{"compound": "gas-phase reaction Al(N(CH3)2)2(CH3O) → AlH(N(CH3)2)(CH3O) + CH3NCH2", "method": "rev-vdW-DF2//PBE0-D3(BJ)", "remark": "the same calculation in ωB97M-V missed its lab check on main-group barriers", "activation enthalpy ΔH‡ at 298 K, one step [kJ mol⁻¹]": 153.8}
{"compound": "polar orthorhombic (Pca21) Hf0.5Zr0.5O2 with Ti on 6.25% of the cation sites", "system": "(001) film at +2% biaxial strain, one quasi-random Hf15Zr15Ti2O64 cell, uniform polarization reversal with oxygen crossing the cation planes, through Pbcm", "method": "DFT-LDA", "remark": "not checked against measurements", "energy barrier for polarization reversal [meV per formula unit]": 137.1, "energy difference between the reversed and initial states at fixed dopant positions [meV per formula unit]": 0.5, "½ΔP on switching, c-axis component [μC/cm2]": 70.8}
{"compound": "ordered Hf0.5Zr0.5O2", "space_group": "No. 7", "system": "H_{i} defect, polar orthorhombic phase, Hf and Zr in alternate (001) planes, charge +1, C1 symmetry, local vibrational mode: the highest of 3, mainly a stretch of O-H", "method": "r²SCAN", "fraction of the mode's kinetic energy localized on the defect's H atom": 0.94, "fraction of the mode's kinetic energy on one O atom 0.97 Å from the defect H atom": 0.06}
{"compound": "slab model of the monoclinic HfO2 (110) surface (P21/c, free-standing, 8 cation layers)", "system": "with 3 H2O taken up on each face per 38 Å² cell", "method": "r²SCAN+rVV10", "remark": "not checked against measurements", "relative change in interlayer spacing from the bulk value for cation layers 1 and 2 (layer 1 at the surface, mean of the two faces) [%]": 3.3, "relative change in interlayer spacing from the bulk value for cation layers 2 and 3 (layer 1 at the surface, mean of the two faces) [%]": -1.9, "relative change in interlayer spacing from the bulk value for cation layers 3 and 4 (layer 1 at the surface, mean of the two faces) [%]": 2.0, "relative change in interlayer spacing from the bulk value for cation layers 4 and 5 (layer 1 at the surface, mean of the two faces) [%]": -0.9}
{"compound": "ZB gallium arsenide", "system": "C_{Ga} defect, charge -1", "method": "GGA-PBEsol", "remark": "from a small supercell, whose images affect the defect strongly; the force constants are rough", "C–As stretching force constant for the 4 nearest As neighbors [eV/Å²]": 3.4}
{"compound": "free-standing TiO2(001) thin film (rutile, P42/mnm, 10 cation layers)", "system": "at +2% biaxial strain, bare", "method": "r²SCAN+rVV10", "remark": "the same calculation in HSE06 missed its lab check; the k-mesh can miss a band edge", "IP (bulk VBM, higher-vacuum-level side) [eV]": 5.94, "E_vac − E_VBM(bulk) on the side with the lower vacuum level [eV]": 5.90}
{"compound": "3C-silicon carbide", "space_group": "No. 216", "system": "Cr_{Si} defect, charge +2, no free-carrier scattering, 1e20 defects/cm³", "method": "r²SCAN + T-matrix and Boltzmann transport", "remark": "this method missed its lab check on dopants that give free carriers; the defect's scattering is probably a little low; may not be converged in the phonon mesh", "κ_lat at 300 K with the defect modeled as a pure force-constant perturbation [W/(m·K)]": 355}
{"compound": "a-SiO2 (4.1 OH/nm²)", "system": "reaction O-H* + Ru(tmm)(CO)3 → O-Ru(CO)3(tmm·H)* (Ru(tmm)(CO)3 = tricarbonyl(trimethylenemethane)ruthenium) at a full inhibitor layer of 2,2,6,6-tetramethyl-3,5-heptanedione (enol) (bound by Hthd + OH* → C11H19O2* + H2O; 1.4 per nm²), 1.45 nm² cell", "method": "ωB97M-V//r²SCAN+rVV10", "remark": "not checked against measurements; an unconfirmed saddle; one patch of a glass that a learned potential made; the reference layer relaxed to a lower form; the slab has a lower form", "transition-state energy relative to the separated reactants [eV]": 1.36, "surface reaction barrier starting from the adsorbed state [eV]": 1.96, "E_TS(inhibited) − E_TS(uninhibited), each at its best site [eV]": 1.23}
{"compound": "low-density amorphous InGaZnO4 (5.24 g/cm³)", "system": "In atom (bonded to 6 O; 3.97 Å from the defect) at an O vacancy holding two H (charge 0; as two H on metals; the missing O was bonded to 2 In and 1 Ga; nearest metals Ga at 1.8 Å, In at 2.3 Å, In at 2.4 Å, Ga at 3.2 Å and Ga at 3.4 Å)", "method": "r²SCAN", "remark": "not checked against measurements; a learned potential made the glass; with the core hole its sign may differ", "initial-state chemical shift of the In 1s binding energy from its mean in the defect-free film [eV]": 0.05, "defect-induced initial-state shift in the In 1s binding energy of the same atom [eV]": 0.05}
{"compound": "the reaction CH3NHC* → CH3NC* + H* on W(110)", "method": "non-spin-polarized r²SCAN+rVV10//rev-vdW-DF2 in VASP", "remark": "the same calculation in rev-vdW-DF2 missed its lab check; these minima needn't be the lowest", "E_a,fwd (from the adjacent pre-TS minimum) [eV]": 1.133, "E_a,rev from the local minimum directly following the TS [eV]": 1.745}
{"compound": "AlEt3 adsorbed on bare cubic TaN(100), distorted", "system": "coverage 0.65 per nm², intact", "method": "rev-vdW-DF2", "remark": "the same calculation in r2SCAN+rVV10 missed its lab check; the thin slab distorts; counts from the monomer, though the vapour can be largely dimers; the surface is metastable, as it has a lower form", "adsorption energy (negative if bound) [eV]": -2.14}
{"compound": "Cu", "space_group": "Fm-3m", "system": "B step (close-packed, with a triangular microfacet) on the (111) surface, unreconstructed, one layer high, from the vicinal (775) surface with terraces 13.8 Å wide", "method": "GGA-PBEsol", "remark": "such dipoles came out smaller than the few measured ones", "dipole moment per step-edge period μ_step (positive for a work function decrease) [D]": 0.137}
{"compound": "rock-salt ZrN", "space_group": "Fm-3m", "system": "As on N's site next to a vacancy of N, in the lowest form on its migration path", "method": "GGA-PBEsol", "remark": "a rival form or path lies close; not checked against measurements", "V_rel [Å³]": 14.6}
{"compound": "polar o-ZrO2 with 3.12% of the cations replaced by Mg and 1.56% of the O sites left vacant as compensation", "system": "clamped to the polar phase's (111) plane at -3% biaxial strain, in its own lowest orientation, one quasi-random Zr31MgO63 cell", "method": "r²SCAN", "remark": "not checked against measurements", "energy referenced to the polar Pca21 film [meV per formula unit]": 0.0}
{"compound": "Lu2Zn17", "space_group": "R-3m", "system": "r2SCAN structure", "method": "LAK + Boltzmann transport with a constant relaxation time", "remark": "the same calculation in r2SCAN missed its lab check on Hall coefficients for a constant mean free path; the mean Hall coefficient's sign depends on the scattering that is assumed", "ordinary low-field Hall coefficient R_H for B ∥ a at 295 K (negative for electrons) [×10⁻¹⁰ m³/C]": -0.423, "low-field ordinary R_H (295 K, H ∥ c) [×10⁻¹⁰ m³/C]": -0.086, "orientationally averaged weak-field ordinary Hall coefficient at 295 K [×10⁻¹⁰ m³/C]": -0.311}
{"compound": "single Li atom on freestanding pristine monolayer 1T-PtS2", "system": "where it lands", "method": "r²SCAN+rVV10", "remark": "the spin state depends on the k-mesh", "Li magnetic moment (Hirshfeld) [μB]": 0.03, "total magnetic moment [μB]": 1}
{"compound": "gaseous NiCl2", "system": "10 Pa in 100 Pa of N2", "method": "r²SCAN-D4//PBE0-D3(BJ)", "remark": "not checked against measurements; a ground state's spin is unsure", "log10 of the equilibrium share of formula units existing as monomer at 100 °C": -3.4, "log10 of the equilibrium share of formula units existing as monomer at 200 °C": -1.5, "log10 of the equilibrium share of formula units existing as monomer at 300 °C": -0.3, "log10 of the equilibrium share of formula units existing as monomer at 400 °C": 0.0}
{"compound": "amorphous-phase ZrSiO4", "system": "reaction Zr-O + H2O → Zr-OH + H-O of one molecule with one Zr-O bond, at one 2.02 Å bond picked for a low product, with the attacked Zr bonded to 6 O, and the leaving O to 3 Zr at angles of 92° and 159° to the bond", "method": "PBE0-D3(BJ) on r²SCAN+rVV10 geometries", "remark": "not checked against measurements; a learned potential made the glass; other bonds change too; the search is unsure in glasses with a metal", "encounter complex energy relative to the infinitely separated molecule and glass [eV]": -1.12}
{"compound": "isolated neutral Ru–Pb atom pair", "system": "lowest electronic state found, head-on collision, by centre-of-mass energy", "method": "scalar-relativistic MP2", "remark": "not checked against measurements", "minimum approach distance at an energy of 300 eV [Å]": 1.000, "minimum approach distance at an energy of 1000 eV [Å]": 0.751, "minimum approach distance at an energy of 3000 eV [Å]": 0.551}
{"compound": "thermal ALD of Ir on Ir(111) from Ir(CH2CHCHCH2)Cp, then NH3, then H2", "system": "doses: 10 Pa for 2 s then 100 Pa for 10 s then 100 Pa for 10 s, with 5 s purges", "method": "a mean-field microkinetic model on rev-vdW-DF2 (worse than guessing on published processes)", "remark": "this model missed its lab check; the model has no sink for the precursor's carbon, so any that stays limits growth; self-limited growth, with solid C favoured", "net growth per cycle of iridium at a deposition temperature of 300 °C [atoms/nm²]": 0.62, "net growth per cycle of iridium at a deposition temperature of 400 °C [atoms/nm²]": 1.6}
{"compound": "rutile TiO2 with 1 Y for Ti and 1 Ta for Ti in 8 formula units", "system": "lowest arrangement found, stress-free, space group Cm, the ideal rutile cell's axes a ≤ b", "method": "DFT-LDA", "remark": "not checked against measurements; undoped rutile TiO2 comes out much too soft; includes local shifts around the defects", "mean polar displacement Δ_Ti along a [Å]": 0.029, "mean polar displacement Δ_Ti along b [Å]": 0.029, "average Ti polar off-centering along c [Å]": 0.003}
{"compound": "Si-substituted Σ5 (210)[001] STGB (Ni site) of CsCl-type NiAl", "system": "5.45 solute atoms per nm²", "method": "r²SCAN", "shortest silicon-nickel distance [Å]": 2.31, "shortest silicon-aluminum distance [Å]": 2.49, "shortest Si–Si interatomic distance [Å]": 2.86, "extra boundary-normal displacement of the grains compared with the clean boundary (positive = expansion) [Å]": 0.10}
{"compound": "reactant complex of the gas-phase reaction Si(CH3)3(N(CH3)2) + HOSiH2OSiH2OH → Si(CH3)3(OSiH2OSiH2OH) + HN(CH3)2", "system": "singlet; second reactant: a molecular model of a pair of neighbouring silanols; surface modeled: silica", "method": "ωB97X-D3(BJ)", "H–N separation for the bond created by the reaction [Å]": 1.72, "H–N Mayer BO (bond made in the reaction)": 0.12}
{"compound": "wurtzite gallium nitride", "space_group": "No. 186", "system": "B_{Ga}–N_{i} pair, charge +1, spin 1, about Cs symmetry, nucleus: Ga with 4 N at 1.93 to 1.96 Å, 4.27 Å from the atom with the most spin, mean of 2 alike", "method": "HSE", "⁶⁹Ga quadrupolar coupling constant C_Q [MHz]": 7.04, "EFG asymmetry parameter η": 0.30, "net unpaired spin inside the atomic Voronoi polyhedron [electrons]": 0.007, "l = 0 projected spin population in the atom's PAW sphere [electrons]": 0.002, "net p-electron spin within the atom's projector augmented-wave sphere [electrons]": 0.005, "d-orbital spin population in the atom's PAW sphere [electrons]": 0.001}